Computed values

hydroxylated hexagonal La2O3(0001) surface at a coverage of 10.0 OH nm⁻², C atom (in C6H16HfN2; bonded to 2 H, N and C; one of 2 alike) of the adsorbed product of the step O-H* + O-Hf(NEtMe)3* → (O)2Hf(NEtMe)2* + HNEtMe (earlier: Hf(NEtMe)4 binds at O-H and loses NEtMe as HNEtMe), θ = 0.83 nm⁻²
functional: HSE06 ΔSCF on r2SCAN+rVV10 geometries
remark: its lab check passed, but had no case like this; one of several forms of this termination; the surface is metastable, as it has a lower form; the product may have lower forms; a little less sure, as it converged slowly
core-level C 1s binding energy (from the vacuum level of the adsorbate-free surface, calibrated to one measured line): 289.23 eV

GaN, oxygen interstitial defect (O_i), charge 0, atom: Ga with 1 O at 1.81 Å and 3 N at 1.91 to 1.94 Å, 1.8 Å from the defect
functional: PBEsol ΔSCF on r2SCAN geometries
remark: such values missed their lab check, which had only other elements
core-level Ga 2p binding-energy shift (relative to the perfect crystal): 0.02 eV

an isolated pair of neutral Sc and Hf atoms, lowest electronic state found, relative to the separate atoms
functional: scalar-relativistic Hartree-Fock
remark: not checked against measurements; lacks spin-orbit coupling, which matters here
interaction energy (1 Å apart): 143.6 eV
interaction energy (1.1 Å apart): 93.15 eV
interaction energy (1.2 Å apart): 61.91 eV
interaction energy (1.3 Å apart): 41.30 eV
interaction energy (1.4 Å apart): 27.71 eV
interaction energy (1.5 Å apart): 18.74 eV

non-polar orthorhombic (Pbcn) HfO2 with Al on 6.25% of the cation sites and compensating vacancies on 1.56% of the O sites, with the dopants filling adjacent cation planes in turn, normal to the polar phase's c axis, Hf30Al2O63 cell at its equilibrium lattice parameters
functional: DFT-PBEsol
remark: not checked against measurements
energy relative to the polar Pca21 phase: 53.0 meV per formula unit

the gas-phase dissociative ionization e⁻ + PH2Et → PHEt + H⁺ + 2 e⁻
functional: ωB97M-V//ωB97X-D3(BJ)
remark: not checked against measurements
thermochemical threshold energy at 0 K: 16.92 eV

gas-phase reaction Ir(CH2CHCHCH2)Cp → IrCp + CH2CHCHCH2
functional: a collision-limit estimate on CCSD(T)//PBE0-D3(BJ) with Lindemann falloff
remark: not checked against measurements; the products need a change of spin
log10 of an upper bound on the rate constant in s⁻¹ (300 °C, in 100 Pa of N2): -21.5

amorphous In-Ga-Zn oxide (In:Ga:Zn = 4:2:3), 12 non-hydroxyl O atoms (those within 4 Å of the defect) at interstitial H (charge -1; as a hydroxyl; nearest metals In at 2.6 Å, In at 2.7 Å, In at 2.8 Å, In at 2.8 Å and Zn at 3.1 Å)
functional: DFT-r2SCAN
remark: not checked against measurements; a learned potential made the glass; it may ionize in a larger cell; metals trap two of the electrons, and in HSE06 such forms are almost never as stable as charge +1; includes a lasting rearrangement of the glass; without the cell's charged background, about 0.2 eV higher per unit of positive charge
mean initial-state O 1s binding-energy shift (relative to the same atoms without the defect): -0.22 eV

reaction Ir(acac)3(g) + 6 HCHO(g) → Ir(s) + 9/2 C2H4(g) + 12 CO(g) + 15/2 H2(g), acac: acetylacetonate
functional: r2SCAN+rVV10//rev-vdW-DF2
remark: this method missed its lab check, putting depositions too far uphill
electronic reaction energy: 13.64 eV
reaction free energy with each gas at 1 bar (200 °C): -0.36 eV
reaction free energy with each gas at 1 bar (300 °C): -2.82 eV
reaction free energy with each gas at 1 bar (400 °C): -5.29 eV